Computed values

transition-state theory on r2SCAN+rVV10 run on bare TiN(100) surface, reaction tBuCOOH → O2CtBu* + H* (by O-H scission, with the H going to the surface's N; tBuCOOH = pivalic acid), supercell area 1.16 nm², p_gas = 10 Pa (remark: this method missed its lab check on sticking probabilities; no saddle was found) finished: log10(forward TOF / s⁻¹) at 250 °C, without the back reaction = 4.4
transition-state theory on optB88-vdW//r2SCAN+rVV10 run on methylated amorphous SiO2 with 2.8 Si-CH3/nm² and 1.4 OH/nm² (model of SiOCH), reaction O-H* + Mo(C6H6)2 → O-Mo(C6H6)(C6H6·H)*, supercell area 1.45 nm², p_gas = 10 Pa (remark: r2SCAN+rVV10 missed its lab check on sticking probabilities; a lower path may exist; a structure isn't fully relaxed; one patch of a glass that a learned potential made; the slab may have a lower form) finished: log10(forward TOF / s⁻¹) at 250 °C, without the back reaction = -4.9
transition-state theory on optB88-vdW//r2SCAN+rVV10 run on a-Si3N4 with 4.3 NH2/nm² and 4.3 NH/nm², reaction Hhfac → C5HO2F6* + H* (Hhfac = hexafluoroacetylacetone (enol)), supercell area 1.16 nm², p_gas = 10 Pa (remark: r2SCAN+rVV10 missed its lab check on sticking probabilities; its edge-sharing tetrahedra may be unusually reactive; no saddle was found; one patch of a glass that a learned potential made; the slab has a lower form) finished: log10(forward TOF / s⁻¹) at 250 °C, without the back reaction = 4.2
transition-state theory on optB88-vdW//r2SCAN+rVV10 run on model native oxide of Mo: a-MoO3, 4.1 OH nm⁻², reaction MoCl5 → MoCl4* + Cl* at a full inhibitor layer of 3-hexyne (bound by hexyne + H* → C6H11*; 2.7 per nm²), supercell area 1.46 nm², p_gas = 10 Pa (remark: not checked against measurements; an unconfirmed saddle; may be too low, as electrons probably enter the slab's coarsely sampled conduction band; one patch of a glass that a learned potential made; with estimated vibrations) finished: log10(forward TOF / s⁻¹) at 400 °C, without the back reaction = 4.1
transition-state theory on rev-vdW-DF2//r2SCAN+rVV10 run on W(110), with half a layer of O in threefold hollows (2×1), reaction HfCp(NMe2)3 → Hf(C5H5)(NMe2)2* + NMe2* (HfCp(NMe2)3 = (cyclopentadienyl)tris(dimethylamido)hafnium), 1.13 nm² cell, gas at 10 Pa (remark: this method missed its lab check on sticking probabilities; crowded by its periodic images; no saddle was found) finished: log10(forward TOF / s⁻¹) at 250 °C, without the back reaction = 4.1
transition-state theory on rev-vdW-DF2//r2SCAN+rVV10 run on bare Cu(111) surface, reaction [C5H4N]* + HfI4 → I* + [C5H4N]HfI3* at a full inhibitor layer of pyridine (bound by pyridine → C5H4N* + ½ H2; 4.7 per nm²), less one molecule per cell,, supercell area 1.48 nm², p_gas = 10 Pa (remark: not checked against measurements; a higher saddle may lie on the way; with estimated vibrations) finished: log10(forward TOF / s⁻¹) at 250 °C, without the back reaction = 3.9
transition-state theory on HSE06-D3(BJ)//r2SCAN+rVV10 run on amorphous Al2O3 with 7.2 OH per 100 Å² of surface, reaction PCl3 → PCl2(HO)* + Cl* (in which its P-Cl bond parts, with what it took from the surface in brackets), supercell area 1.11 nm², p_gas = 10 Pa (remark: r2SCAN+rVV10 missed its lab check on sticking probabilities; includes a surface proton's move; no saddle was found; one patch of a glass that a learned potential made; the slab has a lower form) finished: log10(forward TOF / s⁻¹) at 250 °C, without the back reaction = 4.3
transition-state theory on rev-vdW-DF2//r2SCAN+rVV10 run on bare Mo(110) surface, reaction MoCl5 → MoCl4* + Cl* at a full inhibitor layer of pyridine (bound by pyridine → C5H4N* + ½ H2; 4.6 per nm²), supercell area 1.54 nm², p_gas = 10 Pa (remark: not checked against measurements; each molecule is taken to wait as the bound ion; the adsorbed precursor is ionized, so this holds only at about one per cell; with estimated vibrations) finished: log10(forward TOF / s⁻¹) at 400 °C, without the back reaction = 4.1